formula & space group & case & method & remark & magnetization M [μB per atom] \\
\hline
CrNbVN3 & P-62c & - & GGA-PBEsol & - & 0.2 \\
ZnCr2O4 & Fd-3m & -1.2% biaxial strain in the (001) plane & r²SCAN & not the ground state & 0.9 \\
NiPtFe2 & #10 & +1.5% uniaxial deformation along [010] & GGA-PBEsol & - & 1.6 \\
α-MnTe & #194 & biaxially strained by +2.4% in the (0001) plane, cell otherwise fixed & LDA & - & 0.0 \\
LuTbFe4 & F-43m & - & GGA-PBE & - & 0.1 \\
cubic perovskite KNiF3 & Pm-3m & +1.5% biaxial strain in the (001) plane & PBE0 & not the ground state & 0.4 \\
V4SSeTe6 & P3m1 & - & rev-vdW-DF2 & doubtful & 0.3 \\
NiCoMn2 & #123 & - & GGA-PBEsol & - & 2.2 \\
NiFeB & #69 & biaxially strained by -1.5% in the (100) plane, cell otherwise fixed & GGA-PBEsol & doubtful & 0.5 \\
LiMnSnO4 & Pmc21 & spins ferromagnetic & HSE03 & - & 0.6 \\
Ni2AlGe & Fm-3m & on the lattice of Ni2MnGe & MS2 & - & 0.0 \\
MnCaSSe & #8 & -0.8% uniaxial deformation along [100] & GGA-PBEsol & - & 0.0 \\
Pd6FeMn & #123 & same cell size and shape as MnFeNi6 & GGA-PBEsol & - & 1.0 \\
NiCo4Rh & #156 & +2.25% [1-100] uniaxial strain, lateral dimensions fixed & GGA-PBEsol & - & 1.3 \\
TiInF4 & #215 & - & GGA-PBE & - & 0.2 \\
CoFeCaO4 & #59 & - & PBE+U & - & 0.0 \\